Computed values

LiPtPd2 [P4/mmm] was studied in PBEsol, where its lowest zone-centre optic mode frequency (negative when imaginary) equals 131.4 1/cm. NbMoPtNi [Pmmm] was studied in MACE-MPA-0 (machine-learned potential), where its lowest zone-centre optic mode frequency (negative when imaginary) equals 101.9 1/cm. Within SevenNet-l3i5 (machine-learned potential), HfZrCSi [R3m] is found to have a lowest zone-centre optic mode frequency (negative when imaginary) of 125.1 1/cm. Within LDA, CsLiHgTe2 [I-4m2] is found to have a lowest zone-centre optic mode frequency (negative when imaginary) of 44.77 1/cm. Within MACE-MPA-0 (machine-learned potential), TiTaCo4Ag2 [P-4m2] is found to have a lowest zone-centre optic mode frequency (negative when imaginary) of 89.90 1/cm. Within MACE-MPA-0 (machine-learned potential), Ag2P2Se7 [C2/m] is found to have a lowest zone-centre optic mode frequency (negative when imaginary) of -107.7 1/cm. Within PET-OMAD-S (machine-learned potential), YGa3 [Pm-3m] (keeping the YPt3 lattice) is found to have a lowest zone-centre optic mode frequency (negative when imaginary) of 111.0 1/cm. Within optPBE-vdW, AuAlTe2 [I-42d] is found to have a lowest zone-centre optic mode frequency (negative when imaginary) of 10.45 1/cm. Within HSE06, CuZnGa2 [Cmcm] is found to have a lowest zone-centre optic mode frequency (negative when imaginary) of 57.97 1/cm. Co4IrNiAl6 [P4mm] was studied in SevenNet-l3i5 (machine-learned potential), where its lowest zone-centre optic mode frequency (negative when imaginary) equals 60.22 1/cm. Fe3IrN [Pm-3m] was studied in PET-OMat-S (machine-learned potential), where its lowest zone-centre optic mode frequency (negative when imaginary) equals 108.2 1/cm. Within HSE06+D3, carbon dioxide [Pnma] (remark: doubtful: two programs disagree under rVV10) is found to have a lowest zone-centre optic mode frequency (negative when imaginary) of 40.16 1/cm. CsRbNaYCl6 [F-43m] (-0.8% isotropic strain within the (001) plane) was studied in PBEsol, where its lowest zone-centre optic mode frequency (negative when imaginary) equals -43.79 1/cm, its average electronic part of the relative permittivity equals 2.810, its mean long-wavelength refractive index equals 1.676 and its refractive index difference ne − no equals 0.000. TiNbSb [Pnma] was studied in PET-OMat-S (machine-learned potential), where its lowest zone-centre optic mode frequency (negative when imaginary) equals 29.28 1/cm. Within PBEsol, Co5Ti6 [Immm] is found to have a lowest zone-centre optic mode frequency (negative when imaginary) of 76.64 1/cm. BeZn4S3Se2 [I-4m2] was studied in PET-MAD-S 1.6 (machine-learned potential), where its lowest zone-centre optic mode frequency (negative when imaginary) equals 65.85 1/cm. Within rVV10, RuF2Cl2 [Cmmm] (remark: not the ground state) is found to have a lowest zone-centre optic mode frequency (negative when imaginary) of 64.59 1/cm. Y2Si2S7 [C2/m] was studied in PBEsol, where its lowest zone-centre optic mode frequency (negative when imaginary) equals -157.4 1/cm, its average electronic part of the relative permittivity equals 6.346 and its mean long-wavelength refractive index equals 2.519. Within PET-MAD-S 1.6 (machine-learned potential), Cu2Au2Sn [P3m1] is found to have a lowest zone-centre optic mode frequency (negative when imaginary) of 52.93 1/cm. Cs2NaMnH6 [P-3m1] was studied in PBEsol, where its lowest zone-centre optic mode frequency (negative when imaginary) equals 47.00 1/cm. Within PET-OMAD-S (machine-learned potential), CdCu3S3Se [Pmm2] is found to have a lowest zone-centre optic mode frequency (negative when imaginary) of 53.23 1/cm. Within PET-OMAD-S (machine-learned potential), Mg6TiO8 [Fm-3m] (+2% strain applied along the [001] axis) is found to have a lowest zone-centre optic mode frequency (negative when imaginary) of 179.3 1/cm. Within PET-OMat-S (machine-learned potential), antimony telluride [I41md] is found to have a lowest zone-centre optic mode frequency (negative when imaginary) of -34.26 1/cm. NbAuAl [P63/mmc] was studied in PBEsol, where its lowest zone-centre optic mode frequency (negative when imaginary) equals 70.27 1/cm.